r2SCAN+U gives the copper tungsten oxide Cu3WO5 (No. 11) a total magnetic moment per atom of 0.00 μB/atom.